LDA gives rock salt lithium chloride (+1% (001) biaxial strain) (remark: doubtful) a m$_{h}$* (harmonic average over directions) of 1.099 mₑ.
PBE gives HfSi$_{5}$N$_{8}$ [Pm] a m$_{h}$* (harmonic average over directions) of 1.164 mₑ.
PBE predicts that calcium hafnate (CaHfO$_{3}$) [Pm-3m] (fixed CaTiO$_{3}$ cell) (remark: doubtful) has a m$_{h}$* (harmonic average over directions) of 1.143 mₑ.
revPBE+D3(BJ) gives ordered Cd$_{0.5}$Zn$_{0.5}$Te [R3m] a m$_{h}$* (harmonic average over directions) of 0.180 mₑ.
PBE predicts that BaPb$_{2}$Sn$_{3}$O$_{9}$ [P4/mmm] (+3% (001) biaxial strain) (remark: doubtful) has a m$_{h}$* (harmonic average over directions) of 1.711 mₑ and an energy difference ΔE with respect to the unstrained lattice of 19.97 meV per atom.
PBE predicts that YAlO3 [Cm] has a m$_{h}$* (harmonic average over directions) of 2.634 mₑ.
revPBE predicts that Mg$_{3}$CdZn$_{2}$Se$_{6}$ [P3m1] has a m$_{h}$* (harmonic average over directions) of 0.478 mₑ.
PBEsol gives o-hafnia [Pca2$_{1}$] (+1.5% [100]/[010] shear strain) a m$_{h}$* (harmonic average over directions) of 1.942 mₑ, an energy difference ΔE with respect to the unstrained lattice of 1.049 meV per atom and a shear stress τ of 2.050 GPa.
rev-vdW-DF2 gives GaB5N3As3 [P-6m2] (remark: doubtful: the gap is so narrow that the bands may be inverted) a m$_{h}$* (harmonic average over directions) of 0.183 mₑ.
r²SCAN predicts that Sr$_{2}$HfTiO$_{6}$ [Amm2] (remark: doubtful) has a m$_{h}$* (harmonic average over directions) of 1.405 mₑ.
GLLB-SC gives Ti$_{4}$PdPt$_{3}$Sn$_{4}$ [P-43m] a m$_{h}$* (harmonic average over directions) of 0.780 mₑ.
LDA gives In$_{3}$GaSe$_{2}$S$_{2}$ [R3m] (-0.5% (0001) biaxial strain) a m$_{h}$* (harmonic average over directions) of 0.182 mₑ.
PBEsol gives Al$_{3}$B$_{5}$N$_{8}$ [Cm] (under uniaxial strain of +1% in the [100] direction) (remark: doubtful) a m$_{h}$* (harmonic average over directions) of 0.758 mₑ.
PBEsol predicts that BaSnHf$_{2}$O$_{6}$ [P4/mmm] (remark: doubtful) has a m$_{h}$* (harmonic average over directions) of 0.850 mₑ.
PBEsol predicts that ordered Hf$_{0.5}$Ti$_{0.5}$O$_{2}$ [Pmc2$_{1}$] has a m$_{h}$* (harmonic average over directions) of 3.724 mₑ.
BLYP predicts that CsAuAgCl$_{3}$ [Ama2] (+3.6% (001) biaxial strain) has a m$_{h}$* (harmonic average over directions) of 4.180 mₑ.